H* on Si-terminated Mo3Si(110) pre-covered with 14.8 H nm⁻², supercell area of 1.35 nm² by rev-vdW-DF2 → d_min(H–Si), adsorbate H to surface Si 1.50 Å